Simulation summary

[HSE06+D3(BJ)] W3NbS3Se5 (#156): calculated Eg = 0.00 eV